Simulation summary

Calculations on an yttrium substitutional on barium (YBa) in Ba2LaSbO6 (space group R-3, no. 148) with r2SCAN with HSE06 band edges yield a number of singly occupied orbitals in the +1 charge state of 0.00, a number of singly occupied orbitals in the 0 charge state of 1 and a number of singly occupied orbitals in the -1 charge state of 0.00.

Calculations on interstitial zirconium (Zr(i)) in β-barium hexafluorozirconate with r2SCAN with HSE06 band edges (remark: further charges may be stable) yield a number of singly occupied orbitals in the +4 charge state of 0.00, a number of singly occupied orbitals in the +3 charge state of 1, a number of singly occupied orbitals in the +2 charge state of 0.00, a number of singly occupied orbitals in the +1 charge state of 1 and a number of singly occupied orbitals in the 0 charge state of 0.00.

With r2SCAN with HSE06 band edges, we obtain for interstitial oxygen (O(i)) in barium zinc pyrophosphate (BaZnP2O7) (space group P-1, no. 2) (remark: further charges may be stable) a number of singly occupied orbitals in the +1 charge state of 1, a number of singly occupied orbitals in the 0 charge state of 0.00 and a number of singly occupied orbitals in the -2 charge state of 0.00.

Calculations on a zinc substitutional on copper (ZnCu) in LiCuCO3 (space group P21/c, no. 14) with r2SCAN with HSE06 band edges yield a number of singly occupied orbitals in the +1 charge state of 0.00, a number of singly occupied orbitals in the 0 charge state of 1 and a number of singly occupied orbitals in the -1 charge state of 0.00.

Calculations on an iodine monovacancy (VI) in thulium oxyiodide (TmOI) (space group P4/nmm, no. 129) with r2SCAN+rVV10 with HSE06 band edges yield a number of singly occupied orbitals in the +1 charge state of 0.00, a number of singly occupied orbitals in the 0 charge state of 1 and a number of singly occupied orbitals in the -1 charge state of 0.00.

With r2SCAN with HSE06 band edges, we obtain for N on S's site in Y2ZnS4 (space group Pnma) (site 4c at 0.41 0.25 0.27) a number of singly occupied orbitals in the +2 charge state of 1, a number of singly occupied orbitals in the +1 charge state of 0.00, a number of singly occupied orbitals in the 0 charge state of 1 and a number of singly occupied orbitals in the -1 charge state of 0.00.

Calculations on a phosphorus monovacancy (VP) in In2O(PO4) (space group P-1, no. 2) with r2SCAN with HSE06 band edges yield a number of singly occupied orbitals in the +2 charge state of 1, a number of singly occupied orbitals in the +1 charge state of 0.00, a number of singly occupied orbitals in the 0 charge state of 1, a number of singly occupied orbitals in the -1 charge state of 0.00 and a number of singly occupied orbitals in the -3 charge state of 0.00.

Calculations on Li on Sr's site in Sr2NdTaO6 (space group P21/c) with r2SCAN with HSE06 band edges yield a number of singly occupied orbitals in the +1 charge state of 0.00, a number of singly occupied orbitals in the 0 charge state of 1 and a number of singly occupied orbitals in the -1 charge state of 0.00.

With r2SCAN with HSE06 band edges, we obtain for a fluorine substitutional on oxygen (F(O)) in scheelite scandium vanadate (remark: further charges may be stable) a number of singly occupied orbitals in the +1 charge state of 0.00 and a number of singly occupied orbitals in the 0 charge state of 1.

With r2SCAN with HSE06 band edges, we obtain for a barium monovacancy (VBa) in BaSr2F6 (space group I4/mmm, no. 139) (remark: further charges may be stable) a number of singly occupied orbitals in the -1 charge state of 1 and a number of singly occupied orbitals in the -2 charge state of 0.00.

With r2SCAN with HSE06 band edges, we obtain for interstitial aluminum (Al(i)) in aluminum vanadate (AlVO4) (space group P-1, no. 2) a number of singly occupied orbitals in the +3 charge state of 0.00, a number of singly occupied orbitals in the +2 charge state of 1, a number of singly occupied orbitals in the +1 charge state of 2 and a number of singly occupied orbitals in the 0 charge state of 1.

Calculations on Cl on O's site in AlWO4 (space group C2/m) (site 4i at 0.1 0 0.8) with r2SCAN with HSE06 band edges (remark: further charges may be stable) yield a number of singly occupied orbitals in the +1 charge state of 0.00 and a number of singly occupied orbitals in the 0 charge state of 1.